Simulation summary

Crystal & Space group & Theory & Calculated density [g cm⁻³] & Energy above the convex hull of competing phases [meV/atom] & Crystal binding energy relative to isolated atoms [eV/atom] & D(E$_F$) [per eV per atom] \\
\hline
As$_3$Sr & C2/m, #12 & r2SCAN+rVV10 & 5.19 & -50 & 3.53 & 0.06 \\